Simulation summary

We ran r²SCAN on MoO₇SrW (P2₁/c) and found that its bulk elastic modulus is 30 GPa.